An O atom (in C3H5O2; bonded to C, and to Hf of the surface; one of 2 alike) of reacted EtCOOH (split into C3H5O2 (on Hf) and H (on O)) on pristine monoclinic HfO2(-111) (coverage 0.76 per nm²) was studied in HSE06 ΔSCF on r2SCAN+rVV10 geometries (remark: its lab check passed, but had no case like this; other products may be lower), where its O 1s BE (vs. E_vac of the adsorbate-free surface, one-point calibration to experiment) equals 537.15 eV and its O 1s binding energy shift relative to the substrate peak equals 1.66 eV.

Within PBEsol ΔSCF on r2SCAN+rVV10 geometries, an O atom (in C4H10AlO; bonded to C and Al, and to Ti of the surface) of the adsorbed product of the step AlMe2(OiPr) → AlMe(OiPr)* + Me* on bare, unpassivated (100) TiN (coverage 0.86 per nm²) (remark: its lab check passed, but had no case like this; the program warned about the relaxation's electronic state; the product may have lower forms; the hole is probably overscreened in this small cell) is found to have a BE(O 1s) relative to the Fermi edge with single-line experimental calibration of 532.48 eV.

A surface O atom (bonded to 3 Al; 3.2 Å below the adsorbate-free surface's top heavy atom) beside reacted EtOH (split into C2H5O (on Al) and H (on O)) on bare, unpassivated amorphous Al2O3 (coverage 0.90 per nm²) was studied in r2SCAN ΔSCF on r2SCAN+rVV10 geometries (remark: one small patch, and a learned potential made the glass; other products may be lower), where its O 1s BE (vs. E_vac of the adsorbate-free surface, one-point calibration to experiment) equals 537.05 eV, its O 1s binding energy shift relative to the substrate peak equals 0.18 eV, its initial-state contribution to the substrate-referenced oxygen 1s binding-energy shift equals 0.43 eV and its O 1s final-state shift vs. the substrate line equals -0.25 eV.

An O atom (in C10H24N3O3W; bonded to H and O; accepting 2 H bonds from O, donating an H bond to O) of the adsorbed product of the step O-W(NtBu)2(NMe2)* + O3 → O-W(NtBu)2(NMeCH2-OOOH)* (earlier: W(NtBu)2(NMe2)2 binds at O-H and loses NMe2 as HNMe2) on hydroxylated α-cristobalite SiO2(101) (single silanols, 4.9 OH/nm²) (coverage 0.61 per nm²) was studied in HSE06 ΔSCF on r2SCAN+rVV10 geometries (remark: its lab check passed, but had no case like this; the product may have lower forms; less sure, as electrons probably drifted into a level that the hole pulls down), where its O 1s BE (vs. E_vac of the adsorbate-free surface, one-point calibration to experiment) equals 539.41 eV and its O 1s binding energy shift relative to the substrate peak equals 1.46 eV.

Within r2SCAN ΔSCF on r2SCAN+rVV10 geometries, an O atom (bonded to C; accepting an H bond from O; one of 5 alike) of intact adsorbed dicobalt hexacarbonyl tert-butylacetylene on hydroxylated monoclinic ZrO2 (-111) facet with 4.5 μ-OH groups per nm² (coverage 0.75 per nm²) (remark: its lab check passed, but had no case like this; at best metastable, as a reacted form is lower; less sure, as electrons probably drifted into a level that the hole pulls down) is found to have an O 1s BE (vs. E_vac of the adsorbate-free surface, one-point calibration to experiment) of 538.86 eV, an O 1s binding energy shift relative to the substrate peak of 4.20 eV and an O 1s final-state shift vs. the substrate line of 0.88 eV.

Within r2SCAN ΔSCF on r2SCAN+rVV10 geometries, an O atom (in CHO2; bonded to C, and to Ga of the surface; one of 2 alike) of reacted HCOOH (split into CHO2 (on Ga) and H (on O)) on bare β-Ga2O3(010) (coverage 0.73 per nm²) (remark: its lab check passed, but had no case like this; the surface is metastable, as it has a lower form; other products may be lower) is found to have an O 1s BE (vs. E_vac of the adsorbate-free surface, one-point calibration to experiment) of 538.90 eV, an O 1s binding energy shift relative to the substrate peak of 2.56 eV, an initial-state contribution to the substrate-referenced oxygen 1s binding-energy shift of 1.51 eV and an O 1s final-state shift vs. the substrate line of 1.05 eV.

A surface O atom (bonded to Ir, and to Ti of the adsorbate; 0.7 Å above the adsorbate-free surface's top heavy atom) beside intact adsorbed TiF4 on Ir(111) with one fcc-bound O atom per four top-layer Ir atoms (2×2 periodicity) (coverage 0.98 per nm²) was studied in PBEsol ΔSCF on r2SCAN+rVV10 geometries (remark: its lab check passed, but had no case like this; partly dissociated, with a bond stretched by over 18%; a bond of the surface opens), where its BE(O 1s) relative to the Fermi edge with single-line experimental calibration equals 529.38 eV.

A surface O atom (bonded to Si, and to Al of the adsorbate; accepting an H bond from N; 0.4 Å below the adsorbate-free surface's top heavy atom) beside intact adsorbed AlCl3 on amorphous Si2N2O (NH2: 1.7 nm⁻², OH: 3.4 nm⁻², NH: 3.4 nm⁻²) (coverage 0.85 per nm²) was studied in r2SCAN ΔSCF on r2SCAN+rVV10 geometries (remark: its lab check passed, but had no case like this; one small patch, and a learned potential made the glass; the surface is metastable, as it has a lower form; a bond of the surface opens), where its O 1s BE (vs. E_vac of the adsorbate-free surface, one-point calibration to experiment) equals 535.80 eV, its O 1s binding energy shift relative to the substrate peak equals -0.55 eV, its initial-state contribution to the substrate-referenced oxygen 1s binding-energy shift equals -0.78 eV and its O 1s final-state shift vs. the substrate line equals 0.23 eV.

Within PBEsol ΔSCF on r2SCAN geometries, an added O atom (bonded to 3 W at 2.11 to 2.26 Å and 2 Hf at 2.41 to 2.43 Å; 1.4 Å outside the electrode's outer plane) at interstitial O (1.4 Å outside the electrode's outer plane) in a stack of amorphous HfO2 sandwiched between W(110) electrodes with 6.2 additional O atoms/nm² (remark: atoms' shifts narrowly missed their lab check; one small model of the interface; the stack has a lower, rebuilt form; the oxide's binding energies are probably too high) is found to have an O 1s XPS peak position in binding energy (EF = 0, calibrated to one measured peak) of 531.40 eV.

Within PBEsol ΔSCF on r2SCAN+rVV10 geometries, an O atom (in HO2Ru; bonded to Ru, and to 2 Si of the surface) of reacted RuO4 (split into HORu (with H from the slab, on C) and 3 × O (on Si)) on Si(111), with one CH3 on each top Si atom (coverage 0.87 per nm²) (remark: its lab check passed, but had no case like this; other products may be lower) is found to have an O 1s BE (vs. E_vac of the adsorbate-free surface, one-point calibration to experiment) of 535.88 eV.

An O atom (bonded to H and C; donating an H bond to O) of intact adsorbed acetylacetone (enol) on unpassivated diamond (100) 2×1 with symmetric dimers (coverage 0.99 per nm²) was studied in PBEsol ΔSCF on r2SCAN+rVV10 geometries (remark: at best metastable, as a reacted form is lower), where its O 1s BE (vs. E_vac of the adsorbate-free surface, one-point calibration to experiment) equals 537.44 eV.

Within HSE06 ΔSCF on r2SCAN+rVV10 geometries, an O atom (in C2H6AlO; bonded to H and Al, and to La of the surface; accepting 2 H bonds from O) of the adsorbed product of the step O-AlEt2* + H2O → O-AlEt(OH)* + C2H6 (earlier: AlEt3 monomer binds at O-H and loses Et as C2H6) on hydroxylated (0001) slab of hexagonal La2O3 (OH coverage: 10.0 nm⁻²) (coverage 0.83 per nm²) (remark: its lab check passed, but had no case like this; one of several forms of this termination; the surface is metastable, as it has a lower form; the product may have lower forms; a little less sure, as it converged slowly) is found to have an O 1s BE (vs. E_vac of the adsorbate-free surface, one-point calibration to experiment) of 535.89 eV.

A surface O atom (bonded to Ta, and to Ta of the adsorbate; 0.8 Å below the adsorbate-free surface's top heavy atom) beside the adsorbed product of the step O-H* + O-Ta(NtBu)(NEt2)2* → (O)2Ta(NtBu)(NEt2)* + HNEt2 (earlier: Ta(NtBu)(NEt2)3 binds at O-H and loses NEt2 as HNEt2) on amorphous Ta2O5 with 4.7 OH per nm² (coverage 0.79 per nm²) was studied in PBEsol ΔSCF on r2SCAN+rVV10 geometries (remark: its lab check passed, but had no case like this; one small patch, and a learned potential made the glass; the surface is metastable, as it has a lower form; the product may have lower forms), where its O 1s BE (vs. E_vac of the adsorbate-free surface, one-point calibration to experiment) equals 535.45 eV and its O 1s binding energy shift relative to the substrate peak equals 0.11 eV.

Within PBEsol ΔSCF on r2SCAN+rVV10 geometries, a surface O atom (bonded to In, and to Ti of the adsorbate; 0.7 Å above the adsorbate-free surface's top heavy atom) beside the adsorbed product of the step O-H* + Ti(NMe2)4 → O-Ti(NMe2)3* + HNMe2 on hydroxylated bixbyite In2O3(111), with 3.4 bridging OH per nm² (coverage 0.56 per nm²) (remark: its lab check passed, but had no case like this; the product may have lower forms) is found to have an O 1s BE (vs. E_vac of the adsorbate-free surface, one-point calibration to experiment) of 534.42 eV and an O 1s binding energy shift relative to the substrate peak of 0.36 eV.

Within PBEsol ΔSCF on r2SCAN+rVV10 geometries, a surface O atom (bonded to Si, and to Zr of the adsorbate; accepting an H bond from N; 0.1 Å above the adsorbate-free surface's top heavy atom) beside reacted Zr(NEtMe)4 (turned into C12H33N4Zr (with H from the slab, on O)) on β-Si3N4(0001) slab terminated by 6.0 OH and 6.0 NH per square nanometer of surface (coverage 0.67 per nm²) (remark: its lab check passed, but had no case like this; the surface is metastable, as it has a lower form; other products may be lower) is found to have an O 1s BE (vs. E_vac of the adsorbate-free surface, one-point calibration to experiment) of 535.62 eV.

A surface O atom (bonded to Ga and Zn, and to Hf of the adsorbate; 0.7 Å below the adsorbate-free surface's top heavy atom) beside the adsorbed product of the step O-Hf(NEtMe)3* + H2O → O-Hf(NEtMe)2(OH)* + HNEtMe (earlier: Hf(NEtMe)4 binds at O-H and loses NEtMe as HNEtMe) on amorphous InGaZnO4 surface with OH at an areal density of 6.9 nm⁻² (coverage 0.86 per nm²) was studied in HSE06 ΔSCF on r2SCAN+rVV10 geometries (remark: its lab check passed, but had no case like this; one small patch, and a learned potential made the glass; the surface is metastable, as it has a lower form; the product may have lower forms), where its O 1s BE (vs. E_vac of the adsorbate-free surface, one-point calibration to experiment) equals 534.93 eV and its O 1s binding energy shift relative to the substrate peak equals 0.40 eV.

A surface O atom (bonded to 3 Zn, and to Zr of the adsorbate; 0.1 Å below the adsorbate-free surface's top heavy atom) beside the adsorbed product of the step Zr(NMe2)4 → Zr(NMe2)3* + NMe2* on bare wurtzite ZnO(10-10) surface (coverage 0.75 per nm²) was studied in r2SCAN ΔSCF on r2SCAN+rVV10 geometries (remark: its lab check passed, but had no case like this; the product may have lower forms), where its O 1s BE (vs. E_vac of the adsorbate-free surface, one-point calibration to experiment) equals 535.45 eV, its O 1s binding energy shift relative to the substrate peak equals -0.02 eV, its initial-state contribution to the substrate-referenced oxygen 1s binding-energy shift equals -0.04 eV and its O 1s final-state shift vs. the substrate line equals 0.02 eV.

Within RPBE ΔSCF on r2SCAN+rVV10 geometries, an O atom (bonded to C, and to 2 Mo of the surface; one of 2 alike) of intact adsorbed Co(CO)3(NO) on bare Mo(110) (coverage 0.89 per nm²) (remark: its lab check passed, but had no case like this) is found to have a BE(O 1s) relative to the Fermi edge with single-line experimental calibration of 531.36 eV.

A surface O atom (bonded to 3 Ti, and to Ti of the adsorbate; 0.5 Å below the adsorbate-free surface's top heavy atom) beside the adsorbed product of the step Ti(OiPr)4 → Ti(OiPr)3* + OiPr* on bare anatase TiO2(101) (coverage 0.86 per nm²) was studied in HSE06 ΔSCF on r2SCAN+rVV10 geometries (remark: its lab check passed, but had no case like this; the product may have lower forms), where its O 1s BE (vs. E_vac of the adsorbate-free surface, one-point calibration to experiment) equals 536.14 eV and its O 1s binding energy shift relative to the substrate peak equals 0.49 eV.

Within r2SCAN ΔSCF, an O atom (bonded to 4 Hf at 2.12 to 2.21 Å; 2.6 Å from the defect's centre; 4.6 Å into the monoclinic HfO2(001) from the electrode's outer plane) at an O vacancy (2.0 Å into the monoclinic HfO2(001) from the electrode's outer plane) in a stack of TaN(001)/m-HfO2(001)/TaN(001) stack (remark: atoms' shifts narrowly missed their lab check; one small model of the interface; the stack has a lower, rebuilt form; atoms move off their sites; the oxide's binding energies are probably too high) is found to have an O 1s XPS peak position in binding energy (EF = 0, calibrated to one measured peak) of 532.29 eV.

Within LAK ΔSCF on r2SCAN geometries, an added O atom (bonded to 5 Ti at 2.07 to 2.31 Å; in the electrode's outer plane) at O on N's site (in the electrode's outer plane) in a stack of m-ZrO2(010) with TiN(001) top and bottom electrodes and 5.5 additional O atoms per nm² (remark: atoms' shifts narrowly missed their lab check; one small model of the interface; the oxide's binding energies are probably too high) is found to have an O 1s XPS peak position in binding energy (EF = 0, calibrated to one measured peak) of 530.55 eV.

Within r2SCAN ΔSCF on r2SCAN+rVV10 geometries, an O atom (bonded to 3 W of the surface) of the adsorbed product of the step OH* → O* + H* (earlier: OH is adsorbed alone) on pristine W(110) (coverage 0.88 per nm²) (remark: its lab check passed, but had no case like this; the product may have lower forms) is found to have a BE(O 1s) relative to the Fermi edge with single-line experimental calibration of 530.48 eV.

An O atom (in C3NiO3; bonded to C; O-C 1.14 Å) of the adsorbed product of the step Ni(CO)4 → Ni(CO)3* + CO* on pristine Rh(111) (coverage 1.01 per nm²) was studied in PBEsol ΔSCF on r2SCAN+rVV10 geometries (remark: its lab check passed, but had no case like this; the product may have lower forms; a charge-transfer final state, so the main line may lie higher), where its BE(O 1s) relative to the Fermi edge with single-line experimental calibration equals 532.58 eV.

A surface O atom (bonded to 2 Cu, and to Si of the adsorbate; 0.1 Å above the adsorbate-free surface's top heavy atom) beside reacted Si2H6 (split into SiH3 (on Cu and O) and SiH3 (on Cu)) on bare, unpassivated (111) Cu2O (coverage 0.81 per nm²) was studied in PBEsol ΔSCF on r2SCAN+rVV10 geometries (remark: its lab check passed, but had no case like this; another termination may be more stable; the surface is metastable, as it has a lower form; includes a rearrangement of the slab; other products may be lower), where its O 1s BE (vs. E_vac of the adsorbate-free surface, one-point calibration to experiment) equals 536.39 eV and its O 1s binding energy shift relative to the substrate peak equals 0.38 eV.